{"formula": "slab model of the orthorhombic Pca21 ZrO₂ (100) surface (free-standing, 6 cation layers)", "case": "2 Nd_Zr (top cation layer) + 1 V_O per 1×2 cell, cell area 51 Å², clean slab, polar axis ∥ [001]", "xc": "one-shot HSE06 on r2SCAN+rVV10 orbitals and geometries", "remark": "not checked against measurements; the doped film is only metastable", "solution energy of neodymium for host + hexagonal Nd₂O₃ → Nd-doped host + monoclinic ZrO₂ [eV per Nd]": -0.139}